| Formula | Symmetry | Case | Theory | Remark | Strain energy per atom [meV atom⁻¹] | Average in-plane normal stress (+ tensile, − compressive) [GPa] |
|---|---|---|---|---|---|---|
| Mo2CoB2 | Immm | +1% biaxial strain in (001), no Poisson relaxation | PET-OMAD-S (machine-learned potential) | - | 4.087 | 6.425 |
| Cu2ZnSiS4 | Pmn21 | +1.5% biaxial strain in (001), no Poisson relaxation | DFT (PBEsol) | - | 4.939 | 2.911 |
| SiSn | Fmmm | -0.8% biaxial strain in the (010) plane | GFN1-xTB (tight binding) | doubtful: it relaxed to a cell whose proportions differ from the given one's by over 8% | 1.051 | -0.599 |
| K2NaLiSSe | Pmm2 | +1% biaxial strain in the (100) plane, other dimensions held | r2SCAN meta-GGA | - | 0.984 | 0.602 |